HSE06 gives Ga on As's site near the interface of pseudomorphic In0.5Ga0.5As on InP(001) (6.7 Å into the In0.5Ga0.5As from interface 1, at a site bonded to 2 Ga + 2 In) (remark: one site in one model; one charge is only metastable; this method missed its lab check) a vertical trap level above EV of In0.5Ga0.5As, charge state -1 → -2 of 0.99 eV, an E_relax after vertical transition (-1 → -2) of 0.23 eV, a vertical trap level above EV of In0.5Ga0.5As, charge state -2 → -1 of 0.54 eV, an E_relax after vertical transition (-2 → -1) of 0.22 eV and a ΔQ between the relaxed geometries of charge states -1 and -2 of 4.1 amu^½ Å.